{"formula": "non-crystalline InGaZnO₄", "case": "Zn atom (bonded to 5 O; 3.80 Å from the defect) at an O vacancy (charge 0; the missing O was bonded to 1 In, 1 Ga and 1 Zn; nearest metals In at 1.6 Å, Ga at 1.6 Å, Zn at 2.7 Å, Zn at 3.1 Å and Ga at 3.4 Å)", "xc": "r2SCAN", "remark": "not checked against measurements; a learned potential made the glass; with the core hole its sign may differ", "Zn 1s BE shift (initial state only) vs. mean Zn BE of the defect-free film [eV]": 0.17, "initial-state chemical shift of the Zn 1s XPS binding energy from the same atom's defect-free value [eV]": 0.28}